Calculated properties

AuAl (P2$_{1}$/m, #11), substitutional Au on the Al sublattice paired with a single Al vacancy, cell with β = 92° / PBEsol + transition-state theory with r2SCAN vibrations (remark: the same calculation in r2SCAN missed its lab check on diffusion in compounds; a lower path may exist) / log₁₀(D$_{def}$/(cm² s⁻¹)) at 300 °C across (001) -10.6
Cl atom loss from gaseous CClBrI$_{2}$ to form CBrI$_{2}$ / ωB97M-V//ωB97X-D3(BJ) (remark: not checked against measurements) / BDE at 0 K 2.88 eV